Simulation summary

We ran r2SCAN on CuZn8 (#139) and found that its unscreened plasma frequency is 9.52 eV, its square root of the mean-square Fermi velocity is 12.9 ×10⁵ m/s, its resistivity–mean free path product (ρλ) is 7.37 ×10⁻¹⁶ Ω m², its smallest principal plasma frequency is 9.37 eV, its maximum plasma frequency is 9.81 eV and its ρλ along the most favorable axis is 6.97 ×10⁻¹⁶ Ω m². When Ni8PdS8 (Fm-3m) is calculated with r2SCAN, the unscreened plasma frequency is 3.41 eV, the square root of the mean-square Fermi velocity is 2.81 ×10⁵ m/s and the resistivity–mean free path product (ρλ) is 12.7 ×10⁻¹⁶ Ω m². When CaMnCoSi2 (I-4m2) is calculated with r2SCAN, the unscreened plasma frequency is 3.29 eV, the square root of the mean-square Fermi velocity is 4.52 ×10⁵ m/s, the resistivity–mean free path product (ρλ) is 21.6 ×10⁻¹⁶ Ω m², the smallest principal plasma frequency is 3.21 eV, the maximum plasma frequency is 3.44 eV and the ρλ along the most favorable axis is 21.2 ×10⁻¹⁶ Ω m². When La2ScIn3 (P4/mmm) is calculated with r2SCAN, the unscreened plasma frequency is 3.17 eV, the square root of the mean-square Fermi velocity is 4.18 ×10⁵ m/s, the resistivity–mean free path product (ρλ) is 24.7 ×10⁻¹⁶ Ω m², the smallest principal plasma frequency is 2.53 eV, the maximum plasma frequency is 3.45 eV and the ρλ along the most favorable axis is 20.9 ×10⁻¹⁶ Ω m². We ran r2SCAN on NaBa3Ru2O9 (P63/mmc) and found that its unscreened plasma frequency is 0.44 eV, its square root of the mean-square Fermi velocity is 0.70 ×10⁵ m/s, its resistivity–mean free path product (ρλ) is 192 ×10⁻¹⁶ Ω m², its smallest principal plasma frequency is 0.04 eV, its maximum plasma frequency is 0.54 eV and its ρλ along the most favorable axis is 129 ×10⁻¹⁶ Ω m². We ran r2SCAN on La2MnRh4As3 (P-4m2) and found that its unscreened plasma frequency is 1.83 eV, its square root of the mean-square Fermi velocity is 2.11 ×10⁵ m/s, its resistivity–mean free path product (ρλ) is 34.6 ×10⁻¹⁶ Ω m², its smallest principal plasma frequency is 1.18 eV, its maximum plasma frequency is 2.08 eV and its ρλ along the most favorable axis is 27.1 ×10⁻¹⁶ Ω m². We ran r2SCAN+rVV10 on Sr6IrCu (#12) and found that its unscreened plasma frequency is 2.51 eV, its square root of the mean-square Fermi velocity is 3.95 ×10⁵ m/s, its resistivity–mean free path product (ρλ) is 32.2 ×10⁻¹⁶ Ω m², its smallest principal plasma frequency is 2.34 eV, its maximum plasma frequency is 2.70 eV and its ρλ along the most favorable axis is 26.5 ×10⁻¹⁶ Ω m². When Sr4InP (#15) is calculated with r2SCAN, the unscreened plasma frequency is 0.94 eV, the square root of the mean-square Fermi velocity is 2.46 ×10⁵ m/s, the resistivity–mean free path product (ρλ) is 160 ×10⁻¹⁶ Ω m², the smallest principal plasma frequency is 0.80 eV, the maximum plasma frequency is 1.15 eV and the ρλ along the most favorable axis is 119 ×10⁻¹⁶ Ω m². When HfZr2NiRh2Al3 (#38) is calculated with r2SCAN, the unscreened plasma frequency is 3.32 eV, the square root of the mean-square Fermi velocity is 3.73 ×10⁵ m/s, the resistivity–mean free path product (ρλ) is 18.4 ×10⁻¹⁶ Ω m², the smallest principal plasma frequency is 1.89 eV, the maximum plasma frequency is 5.10 eV and the ρλ along the most favorable axis is 8.23 ×10⁻¹⁶ Ω m². When ScNi2Si3 (#139) is calculated with r2SCAN, the unscreened plasma frequency is 3.99 eV, the square root of the mean-square Fermi velocity is 4.83 ×10⁵ m/s, the resistivity–mean free path product (ρλ) is 16.4 ×10⁻¹⁶ Ω m², the smallest principal plasma frequency is 2.39 eV, the maximum plasma frequency is 4.58 eV and the ρλ along the most favorable axis is 12.8 ×10⁻¹⁶ Ω m². We ran r2SCAN on Ca2RhIr3Ge4 (#115) and found that its unscreened plasma frequency is 3.90 eV, its square root of the mean-square Fermi velocity is 5.03 ×10⁵ m/s, its resistivity–mean free path product (ρλ) is 17.6 ×10⁻¹⁶ Ω m², its smallest principal plasma frequency is 1.92 eV, its maximum plasma frequency is 4.58 eV and its ρλ along the most favorable axis is 13.0 ×10⁻¹⁶ Ω m². When Ni6Zn2B (#225) is calculated with r2SCAN, the unscreened plasma frequency is 3.06 eV, the square root of the mean-square Fermi velocity is 2.07 ×10⁵ m/s, the resistivity–mean free path product (ρλ) is 13.0 ×10⁻¹⁶ Ω m² and the current spin polarisation P is 1 %. When La2Au3Ga4Sn (P-4m2) is calculated with r2SCAN, the unscreened plasma frequency is 4.58 eV, the square root of the mean-square Fermi velocity is 6.87 ×10⁵ m/s, the resistivity–mean free path product (ρλ) is 17.6 ×10⁻¹⁶ Ω m², the smallest principal plasma frequency is 2.88 eV, the maximum plasma frequency is 5.22 eV and the ρλ along the most favorable axis is 13.9 ×10⁻¹⁶ Ω m². When MgCu2 (#194) is calculated with r2SCAN, the unscreened plasma frequency is 6.93 eV, the square root of the mean-square Fermi velocity is 8.36 ×10⁵ m/s, the resistivity–mean free path product (ρλ) is 9.08 ×10⁻¹⁶ Ω m², the smallest principal plasma frequency is 6.35 eV, the maximum plasma frequency is 7.20 eV and the ρλ along the most favorable axis is 8.60 ×10⁻¹⁶ Ω m². When Ni2SbTe2 (P63/mmc) is calculated with r2SCAN+rVV10, the unscreened plasma frequency is 3.64 eV, the square root of the mean-square Fermi velocity is 4.96 ×10⁵ m/s, the resistivity–mean free path product (ρλ) is 19.4 ×10⁻¹⁶ Ω m², the smallest principal plasma frequency is 2.56 eV, the maximum plasma frequency is 4.07 eV and the ρλ along the most favorable axis is 15.6 ×10⁻¹⁶ Ω m². When Pd8Ge2As (C2/m) is calculated with r2SCAN, the unscreened plasma frequency is 4.57 eV, the square root of the mean-square Fermi velocity is 6.24 ×10⁵ m/s, the resistivity–mean free path product (ρλ) is 15.3 ×10⁻¹⁶ Ω m², the smallest principal plasma frequency is 3.44 eV, the maximum plasma frequency is 5.40 eV and the ρλ along the most favorable axis is 12.0 ×10⁻¹⁶ Ω m².